First-principles data

When CuAg [Fd-3m] is calculated with DFT-r2SCAN, the e-ph coupling constant is 0.219 and the electron mean free path at room temperature is 26.80 nm.
When anticotunnite Li2S (-1% isotropic strain within the (100) plane) is calculated with DFT-HSE06, the calculated bandgap energy is 4.91 eV.